First-principles data

## AgBr2Cl6Cu3 (space group Cm)
HSE06+D3(BJ) results
largest spin moment on one atom: 0.628 μB

## AlMoO6Sr2 (space group Fm-3m), neutral O vacancy defect (VO), cell size N_atoms = 40
DFT (r2SCAN) results
remark: doubtful
largest spin moment on one atom: 1.262 μB

## FeLiO6Pb2, (010)-oriented slab, ~8 Å thick, indexed on the ordered crystal's axes, outermost Pb replaced by Sn
hybrid DFT (HSE06) results
largest spin moment on one atom: 4.076 μB

## AgBr6MnSnTl (space group R3)
PBEsol+SOC results
largest spin moment on one atom: 4.328 μB
largest orbital moment on one atom, in size: 0.013 μB
energy of mixing from Tl2MnSnBr6 and Ag2MnSnBr6 in the R-3 structure: 20.55 meV/atom

## indium vanadate-V, P on the In site (P_In), on 1 of 4 sublattice sites
DFT (r2SCAN) results
remark: doubtful
largest spin moment on one atom: 1.513 μB

## (100)-oriented zircon-type gadolinium vanadate surface, thickness t = 3.6 Å
DFT (PBEsol) results
largest spin moment on one atom: 6.845 μB

## AgMnO2 (space group C2/m)
DFT (r2SCAN) results
remark: not the ground state
largest spin moment on one atom: 3.474 μB

## AlFeLa2O6 (space group R-3)
DFT (r2SCAN) results
remark: not the ground state
largest spin moment on one atom: 4.043 μB

## HfMo2O12TiZr2 (space group P1)
DFT (r2SCAN) results
largest spin moment on one atom: 1.046 μB

## Ga2VZn, (100)-oriented slab, approximately 9 Å thick, with Ti on the outermost V sites
vdW-DF-C09 results
remark: doubtful
largest spin moment on one atom: 0.526 μB

## (100)-oriented Cl5Fr2MoO surface (space group I4mm), thickness t = 3.6 Å
DFT (r2SCAN) results
largest spin moment on one atom: 0.481 μB

## Sn2V, (0001)-oriented slab, approximately 7 Å thick, with Pb on the outermost Sn sites
TASK results
largest spin moment on one atom: 3.003 μB

## SrCaMnSe3 (space group Cmcm)
r²SCAN+rVV10 results
remark: not the ground state
largest spin moment on one atom: 4.325 μB

## BrDyS (space group Pmmn)
HSE06+D3(BJ) results
largest spin moment on one atom: 4.990 μB

## AgCrTiS4 (space group I212121)
revTPSS results
largest spin moment on one atom: 2.900 μB

## AgBr3Mn (space group C2/m)
DFT (PBEsol) results
largest spin moment on one atom: 4.472 μB